DFT results

Compound  Space group  Case  Functional  Remark  Result
SnO2 (P42/mnm) with H on 1.04% of the O sites (5.7×10²⁰ cm⁻³)  -  periodic array of neutral dopants, at the undoped r2SCAN lattice, no spin-orbit coupling  r2SCAN  the same calculation in HSE06 missed its lab check  optical effective mass along c (undoped host with as many electrons in rigid bands) 0.303 m_e; optical effective mass perpendicular to c (undoped host with as many electrons in rigid bands) 0.369 m_e
Si$_{44}$N$_{62}$H$_{26}$ supercell representing amorphous SiN:H with 20 at% H  -  reaction Si-H + HBr → Si-Br + H2 of one molecule with one Si-H bond, at one 1.47 Å bond picked as typical, with the attacked Si bonded to 1 H and 3 N, and the leaving H to 1 Si, with the molecule beside it, before it reacts  r²SCAN+rVV10  the glass is a bond-switching model  distance from the attacked Si to the leaving H 1.47 Å; distance from the attacked Si to the molecule's Br 3.70 Å; distance from the molecule's Br to the transferred H 1.43 Å; distance from the leaving H to the transferred H 2.19 Å
clean Cu(111) surface  -  reaction CH3O3S* + H2O → MeSO3H + OH* at a full inhibitor layer of methanesulfonic acid (bound by MeSO3H → CH3SO3* + ½ H2; 5.4 per nm²), supercell area of 1.48 nm²  r²SCAN+rVV10  this method missed its lab check on layers' densities and losses; other bonds change too  transition-state energy (relative to the separated reactants) 0.15 eV; reaction energy (from the separated reactants to the adsorbed products) -0.32 eV; reaction energy (from the separated reactants to the separated products) 0.84 eV; desorption energy of the gaseous product 1.16 eV
tantalum trialuminide  No. 139  off-center C on the Ta site, D0_22 structure  PBEsol + defect scattering theory  not checked against measurements; only the initial slope, as a whole at.% may add far less; a host atom left its site as it relaxed; spin-orbit coupling would change it; another form has nearly the same energy  residual resistivity in the dilute limit (averaged over directions) 161 μΩ cm per at.%
methylated amorphous SiO2 (a model of SiOCH), with 2.8 Si-CH3 and 1.4 OH per nm²  -  reaction O-H* + Ru(EtCp)2 → O-Ru(EtCp)* + EtCpH (Ru(EtCp)2 = bis(ethylcyclopentadienyl)ruthenium) at a full inhibitor layer of butyltrihydroxysilane (bound by Si(nBu)(OH)3 → SiC4H11O3* + H*; 2.8 per nm²), 1.45 nm² cell  optB88-vdW//r²SCAN+rVV10  not checked against measurements; one patch of a glass that a learned potential made; the slab may have a lower form  reaction energy (from the separated reactants to the adsorbed products) 1.42 eV; reaction energy (from the separated reactants to the separated products) 2.58 eV
Ir(C$_2$H$_4$)$_2$* dissociation into Ir(C$_2$H$_4$)* and C$_2$H$_4$* on Ir(111)  -  -  harmonic transition-state theory on r²SCAN+rVV10//rev-vdW-DF2  the same calculation in rev-vdW-DF2 missed its lab check on barriers  log10 of the forward rate constant in s⁻¹ (200 °C) 9.7; log10 of the forward rate constant in s⁻¹ (300 °C) 10.2; log10 of the forward rate constant in s⁻¹ (400 °C) 10.5; log10 of the backward rate constant in s⁻¹ (300 °C, per site at unit coverages) 8.4
interstitial H in amorphous InGaZnO4 of low density (5.53 g/cm³)  -  -  r2SCAN  a learned potential made the glass; not checked against measurements  standard deviation over sites of the lowest single-hop barrier (charge +1, the proton moves to another O) 0.29 eV
gaseous AlCpH  -  name: (cyclopentadienyl)hydridoaluminium  PBE0-D3(BJ)//ωB97X-D3(BJ)  not checked against measurements  vertical ionization energy 6.52 eV; adiabatic ionization energy 5.41 eV; vertical electron affinity 0.18 eV; adiabatic electron affinity (the anion is rearranged) 1.02 eV; anion vertical detachment energy (the anion is rearranged) 1.90 eV
clean W(110) surface  -  reaction Hf(NMe2)4 → Hf(NMe2)3* + NMe2* (Hf(NMe2)4 = tetrakis(dimethylamido)hafnium) at a full inhibitor layer of p-toluidine (bound by toluidine → C7H8N* + ½ H2; 2.0 per nm²), 1.48 nm² periodic slab, gas held at 10 Pa  transition-state theory on optB88-vdW//r²SCAN+rVV10  not checked against measurements; a by-product's leaving isn't counted; an unconfirmed saddle; other bonds change too; the inhibitors move aside, over an unknown barrier; with estimated vibrations  log10 of the net rate per site in s⁻¹, ignoring competing reactions (150 °C) -20.2; log10 of the net rate per site in s⁻¹, ignoring competing reactions (250 °C) -17.7; log10 of the net rate per site in s⁻¹, ignoring competing reactions (350 °C) -15.9
titanium(III) nitride  No. 225  step edge parallel to [011] between (100) terraces, non-reconstructed, one atomic layer in height  RPBE on rescaled PBEsol geometries  not checked against measurements; not resolved from the numerical error  step-step repulsion coefficient A (in an energy per length of A/w² for terraces of width w) 980 meV Å
RuO adsorbed on Ru(0001) precovered with 3.9 C per nm²  -  1.02 nm² cell  RPBE//rev-vdW-DF2  the same calculation in rev-vdW-DF2 missed its lab check on clean surfaces; the search may have missed a lower arrangement of the layer  formation energy (against Ru(s), H2O(g) and H2(g)) 1.15 eV; change in adsorption energy from the clean surface (positive if weaker) -0.05 eV
amorphous HfO2 with 6.7 OH per nm²  -  reaction O-H* + Ru(EtCp)2 → O-Ru(EtCp)* + EtCpH (Ru(EtCp)2 = bis(ethylcyclopentadienyl)ruthenium) at a full inhibitor layer of butylphosphonic acid (bound by BuPO3H2 + OH* → PC4H10O3* + H2O; 3.3 per nm²), 1.19 nm² cell  HSE06-D3(BJ)//r²SCAN+rVV10  not checked against measurements; one patch of a glass that a learned potential made  transition-state energy (relative to the separated reactants) 3.19 eV; activation barrier (from the adsorbed state) 3.98 eV; shift of the transition-state energy by the inhibitor (inhibited less uninhibited surface, each at its best site) 2.46 eV; reaction energy (from the separated reactants to the adsorbed products) 3.13 eV; reaction energy (from the separated reactants to the separated products) 2.01 eV